Compound  Space group  Functional  Average volume per atom [Å3/atom]
Sr2CoPdO6  P-1  r2SCAN+U  12.3